{"formula": "Nb4C3N2", "sg": "C2/m", "xc": "PW91", "remark": "doubtful: it includes the strain energy of another functional's geometry", "ΔH_mix relative to Nb₄N₅ (I4/m) and Nb₄C₅ (I4/m) [meV/atom]": -11.31}